hexagonal strontium digallide in P6/mmm was studied in revPBE+D3(BJ), where its density of states within about 0.4 eV of the Fermi level equals 0.429 states/eV per atom.

Within PBEsol, AgMg2 in P63/mmc is found to have a density of states within about 0.4 eV of the Fermi level of 0.318 states/eV per atom and a highest zone-centre vibration of the computed cell of 458.8 cm⁻¹.

Within LDA, SnSi3C2Ge2 in Pmm2 (under +3% of biaxial strain in the (001) plane (on the ordered crystal's own axes)) is found to have a density of states within about 0.4 eV of the Fermi level of 0.243 states/eV per atom.

Within r²SCAN, hexagonal NbW2MoSe8 in P-6m2 is found to have a density of states within about 0.4 eV of the Fermi level of 0.226 states/eV per atom.

O substituting for N (next to 6 Nb) in TaNb2N3 in P-6m2 (16.7% O) was studied in PBEsol (remark: doubtful), where its density of states within about 0.4 eV of the Fermi level equals 0.239 states/eV per atom.

Bi at the Ge position in monoclinic copper germanium selenide in Cm (1 in 5) was studied in PBEsol, where its density of states within about 0.4 eV of the Fermi level equals 0.229 states/eV per atom.

Within PBE+D3(BJ), monoclinic ordered Hf0.25Zr0.25Ti0.5Se2 in P2/m is found to have a density of states within about 0.4 eV of the Fermi level of 0.251 states/eV per atom.

Within LDA, orthorhombic NbSn2 in Fddd is found to have a density of states within about 0.4 eV of the Fermi level of 0.543 states/eV per atom.

LiYGa4 in P-6m2 was studied in SCAN, where its density of states within about 0.4 eV of the Fermi level equals 0.130 states/eV per atom.

trigonal TaMoN2 in P3m1 was studied in PBEsol, where its density of states within about 0.4 eV of the Fermi level equals 0.323 states/eV per atom.

C substituting for B (site 1 of 4) in LuRuB4 in Pbam (3.12% C) was studied in r²SCAN, where its density of states within about 0.4 eV of the Fermi level equals 0.194 states/eV per atom.

Within PBE, rhombohedral Ta3CoW2Mo3 in R3 is found to have a density of states within about 0.4 eV of the Fermi level of 0.750 states/eV per atom, a spin polarisation near the Fermi level of 7.72 %, a largest spin moment on one atom of 1.277 μB and an energy of mixing from TaWMo and TaCoMo in the P3m1 structure of 23.43 meV/atom.

tetragonal Cu3Al in P4/mmm was studied in PBE, where its density of states within about 0.4 eV of the Fermi level equals 0.296 states/eV per atom.

Within PBEsol, triclinic Ti6CN5 in P-1 is found to have a density of states within about 0.4 eV of the Fermi level of 0.379 states/eV per atom.

orthorhombic TiMoSi in Ima2 was studied in PBE, where its density of states within about 0.4 eV of the Fermi level equals 0.777 states/eV per atom.

S at the N position (site 3 of 3) in rhombohedral ordered Hf0.2Ti0.8N in R-3m (20% S) was studied in PBE, where its density of states within about 0.4 eV of the Fermi level equals 0.507 states/eV per atom.

Within rev-vdW-DF2, a neutral Na vacancy in NaBi3 in P63/mmc (24-atom cell) is found to have a density of states within about 0.4 eV of the Fermi level of 0.398 states/eV per atom.

Within PBEsol, cubic LiPd2Sn in Fm-3m is found to have a density of states within about 0.4 eV of the Fermi level of 0.403 states/eV per atom.

A neutral Ir-on-W antisite in orthorhombic IrWO5 in Amm2 (28-atom cell) was studied in PBEsol, where its density of states within about 0.4 eV of the Fermi level equals 0.311 states/eV per atom.

A neutral Au-on-Cu antisite (next to 8 Au and 4 Cu) in tetragonal Cu3Au5 in I4/mmm (32-atom cell) was studied in PBEsol, where its density of states within about 0.4 eV of the Fermi level equals 0.286 states/eV per atom.

Within LDA, AuAg9InSn in Pm is found to have a density of states within about 0.4 eV of the Fermi level of 0.286 states/eV per atom.

Within r²SCAN, monoclinic ordered Zr0.5Ti0.5Si in P21/m is found to have a density of states within about 0.4 eV of the Fermi level of 0.349 states/eV per atom.

Within PBE, the neutral Ni vacancy in rhombohedral Ru2RhNiAl4 in R-3m (32-atom cell) is found to have a density of states within about 0.4 eV of the Fermi level of 0.275 states/eV per atom.

The neutral P vacancy in trigonal In3NPAs in P3m1 (24-atom cell) was studied in LAK, where its density of states within about 0.4 eV of the Fermi level equals 0.170 states/eV per atom.

orthorhombic ordered Co2Hf0.5Zr0.5Si2 in Cmmm was studied in LDA, where its density of states within about 0.4 eV of the Fermi level equals 0.598 states/eV per atom.

Ga4Sb3P in P-43m was studied in PBEsol, where its density of states within about 0.4 eV of the Fermi level equals 0.040 states/eV per atom.

Within PBEsol, rhombohedral Na6TlBi in R-3m is found to have a density of states within about 0.4 eV of the Fermi level of 0.383 states/eV per atom.

Hg at the Al position in rhombohedral nickel monoaluminide in R-3m (1 in 16) was studied in LDA, where its density of states within about 0.4 eV of the Fermi level equals 0.510 states/eV per atom.

Bi at the Ta position in hexagonal TaMoS2Se2 in P-6m2 (1 in 4) was studied in r2SCAN+D3(BJ), where its density of states within about 0.4 eV of the Fermi level equals 0.229 states/eV per atom.

Within PBE, trigonal Ti3Nb3Al2C4 in P-3m1 is found to have a density of states within about 0.4 eV of the Fermi level of 0.320 states/eV per atom.

Within PBE, tetragonal ZrTa4C5 in I4/m is found to have a density of states within about 0.4 eV of the Fermi level of 0.294 states/eV per atom.

Within r²SCAN, the neutral N vacancy (next to 4 Hf and 2 Zr) in cubic ordered Hf0.75Zr0.25N in Pm-3m (32-atom cell) is found to have a density of states within about 0.4 eV of the Fermi level of 0.307 states/eV per atom.